| compound | space group | theory | formation energy per atom [eV per atom] |
|---|---|---|---|
| Ca2Pd2Ag | Immm | DFT (PBEsol) | -0.57 |
| orthorhombic Au4LiPd2 | Immm, #71 | hybrid DFT (HSE06) | -0.26 |